First-principles data

1. tetragonal Co2Ir2Ru (I4/mmm): MACE-MPA-0 (machine-learned potential) C44 191.0 GPa
2. FePtPdNi (Pmmm): EAM (force field) volume 12.9 Å³ per atom
3. tetragonal MoReO6 (P4/mmm): DFT-PBE volume 13.8 Å³ per atom
4. monoclinic Zr5HfN6 (C2/m), +1.5% biaxial strain in the (010) plane: DFT-PBEsol DOS near EF (about ±0.4 eV) 0.311 states/eV per atom, strain energy 8.212 meV atom⁻¹, direction-averaged in-plane stress σip (positive for tension) 7.523 GPa